DFT results

Compound & Case & Functional & Remark & ¹⁷O quadrupole coupling C_Q (eQV_zz/h) [MHz] & Asymmetry parameter η of the electric field gradient tensor \\
\hline
reduced-density amorphous InGaZnO$_{4}$ (ρ = 5.24 g cm⁻³) & O atom (bonded to 1 In and 2 Zn at 1.85 to 2.12 Å), defect-free, quenched sample 1 & r2SCAN & such values missed their lab check; a learned potential made the glass & 4.54 & 0.55 \\